With RPBE ΔSCF on r²SCAN+rVV10 geometries, we obtain for a surface Si atom (bonded to 3 Co, and to S of the adsorbate; 0.2 Å above the adsorbate-free surface's top heavy atom) beside adsorbed atomic S on adsorbate-free CoSi<sub>2</sub>(111) cut to expose an intact Si-Co-Si sandwich layer (coverage = 0.91/nm2) (remark: its lab check passed, but had no case like this; a bond of the surface opens) a core-level Si 2p3/2 binding energy (from the Fermi level, calibrated to one measured line) of 99.34 eV and a core-level Si 2p3/2 binding-energy shift (relative to the substrate's own line) of -0.15 eV. Calculations on a surface Si atom (bonded to 4 Ni and Si, and to N of the adsorbate; level with the adsorbate-free surface's top heavy atom) beside intact adsorbed N2H4 on bare NiSi (010) substrate (Pnma axes, b < a, c) (coverage = 0.89/nm2) with r²SCAN ΔSCF on r²SCAN+rVV10 geometries (remark: its lab check passed, but had no case like this; the thin slab distorts; the surface is metastable, as it has a lower form; at best metastable, as a reacted form is lower) yield a core-level Si 2p3/2 binding energy (from the Fermi level, calibrated to one measured line) of 99.80 eV, a core-level Si 2p3/2 binding-energy shift (relative to the substrate's own line) of 0.24 eV, an initial-state part of the Si 2p3/2 shift (relative to the substrate's own line) of 0.14 eV and a final-state (screening) part of the Si 2p3/2 shift (relative to the substrate's own line) of 0.10 eV. Calculations on a Si atom (in C6H15O3Si; bonded to 3 O, and to O of the surface) of the adsorbed product of the step O-H* + Si(OEt)4 → O-Si(OEt)3* + EtOH on SiO<sub>2</sub> (amorphous, 4.1 surface OH per nm²) (coverage = 0.69/nm2) with HSE06 ΔSCF on r²SCAN+rVV10 geometries (remark: its lab check passed, but had no case like this; one small patch, and a learned potential made the glass; the surface is metastable, as it has a lower form; the product may have lower forms) yield a core-level Si 2p3/2 binding energy (from the vacuum level of the adsorbate-free surface, calibrated to one measured line) of 108.11 eV and a core-level Si 2p3/2 binding-energy shift (relative to the substrate's own line) of -0.80 eV. With PBEsol ΔSCF on r²SCAN+rVV10 geometries, we obtain for a surface Si atom (bonded to 2 Si and Ge, and to O of the adsorbate; 1.0 Å below the adsorbate-free surface's top heavy atom) beside reacted MoO2Cl2 (split into Cl2HMoO (with H from the slab, on Ge) and O (on Si)) on dimerized (100) surface of Si<sub>0.5</sub>Ge<sub>0.5</sub> with (2×1) periodicity and one hydrogen atom adsorbed on each dimer atom (coverage = 0.82/nm2) (remark: its lab check passed, but had no case like this; one random arrangement of the alloy; other products may be lower) a core-level Si 2p3/2 binding energy (from the vacuum level of the adsorbate-free surface, calibrated to one measured line) of 104.68 eV and a core-level Si 2p3/2 binding-energy shift (relative to the substrate's own line) of 0.60 eV. With r²SCAN ΔSCF on r²SCAN+rVV10 geometries, we obtain for a surface Si atom (bonded to 3 Si, and to N of the adsorbate; 0.3 Å below the adsorbate-free surface's top heavy atom; one of 2 alike) beside intact adsorbed Ta(NMe2)5 on clean Si(100)-p(2×2) with buckled dimers (coverage = 0.85/nm2) (remark: its lab check passed, but had no case like this; partly dissociated, with a bond stretched by over 18%; at best metastable, as a reacted form is lower) a core-level Si 2p3/2 binding energy (from the vacuum level of the adsorbate-free surface, calibrated to one measured line) of 104.96 eV, a core-level Si 2p3/2 binding-energy shift (relative to the substrate's own line) of 0.71 eV, an initial-state part of the Si 2p3/2 shift (relative to the substrate's own line) of 0.63 eV and a final-state (screening) part of the Si 2p3/2 shift (relative to the substrate's own line) of 0.08 eV. Calculations on a Si atom (bonded to N and 3 C) of intact adsorbed SiMe3(NMe2) on amorphous Al2O3 with 7.2 F per nm² (coverage 0.90 per nm²) with r²SCAN ΔSCF on r²SCAN+rVV10 geometries (remark: its lab check passed, but had no case like this; one small patch, and a learned potential made the glass; the surface is metastable, as it has a lower form; a bond of the surface opens) yield a core-level Si 2p3/2 binding energy (from the vacuum level of the adsorbate-free surface, calibrated to one measured line) of 107.34 eV. Calculations on a Si atom (in C2H9N2Si; bonded to H and 2 N, and to N of the surface) of the adsorbed product of the step N-SiH(NMe2)2* + NH3 → N-SiH(NH2)(NMe2)* + HNMe2 (earlier: SiH(NMe2)3 binds at N-H and loses NMe2 as HNMe2) on β-Si<sub>3</sub>N<sub>4</sub>(0001) (6.0 NH<sub>2</sub>/nm², 6.0 NH/nm²) (coverage = 0.67/nm2) with r²SCAN ΔSCF on r²SCAN+rVV10 geometries (remark: its lab check passed, but had no case like this; the product may have lower forms) yield a core-level Si 2p3/2 binding energy (from the vacuum level of the adsorbate-free surface, calibrated to one measured line) of 105.10 eV, a core-level Si 2p3/2 binding-energy shift (relative to the substrate's own line) of 0.43 eV, an initial-state part of the Si 2p3/2 shift (relative to the substrate's own line) of -0.13 eV and a final-state (screening) part of the Si 2p3/2 shift (relative to the substrate's own line) of 0.56 eV. With RPBE ΔSCF on r²SCAN+rVV10 geometries, we obtain for a Si atom (in SiH3; bonded to 3 H, and to 3 Cu of the surface; one of 2 alike) of reacted Si2H6 (split into 2 × SiH3 (on Cu)) on bare Cu(111) slab (coverage = 1.14/nm2) (remark: its lab check passed, but had no case like this; other products may be lower) a core-level Si 2p3/2 binding energy (from the Fermi level, calibrated to one measured line) of 99.65 eV. With PBEsol ΔSCF on r²SCAN+rVV10 geometries, we obtain for a Si atom (in Cl2HSi; bonded to H and 2 Cl, and to Si of the surface) of reacted SiHCl3 (split into Cl2HSi (on Si and Ti) and Cl (on Ti)) on bare C54-TiSi2(001) (coverage 0.64 per nm²) (remark: its lab check passed, but had no case like this; the thin slab distorts; the surface is metastable, as it has a lower form; other products may be lower) a core-level Si 2p3/2 binding energy (from the Fermi level, calibrated to one measured line) of 101.60 eV and a core-level Si 2p3/2 binding-energy shift (relative to the substrate's own line) of 2.44 eV.